Computed values

Q: What does GGA-PBEsol give for orthorhombic Sc2AgMg (Cmcm)?
A: The theoretical E_g is 0.0 eV.

Task: estimate the GGA-PBEsol result for orthorhombic Mn7Ni (Pmmm) (+4.5% equibiaxial strain in (001)) (remark: doubtful).
Answer: maximum first-shell bond length around nickel 2.583 Å and ε_zz (z normal to the (001) plane) -4.060 %

Q: What does PET-OMAD-S (machine-learned potential) give for hexagonal ordered Nb0.5Ta0.5Ir3 (P-6m2)?
A: The lowest q = 0 optical phonon frequency ν_opt (minus sign if imaginary) is 99.64 cm-1.

Task: estimate the BEEF-vdW result for trigonal Ta2GeSeTe (P3m1).
Answer: E_form -0.3 eV per atom

Task: estimate the r2SCAN+rVV10 result for monoclinic NbPt2Se3Te3 (Cm) (remark: doubtful: it includes the strain energy of another functional's geometry).
Answer: E_form -0.4 eV per atom

Q: What does CHGNet 0.3.0+D3(BJ) (machine-learned potential) give for orthorhombic CdPbO2 (Pmm2) (8 GPa)?
A: The atomic volume is 15 Å^3/atom.

Task: estimate the optPBE-vdW result for rhombohedral Hf2Re3Fe (R-3m).
Answer: theoretical E_g 0.0 eV

Q: What does GGA-PBEsol give for LaInZnTe3 (Cmcm)?
A: The hole conductivity effective mass (directional harmonic mean) is 0.362 m_e.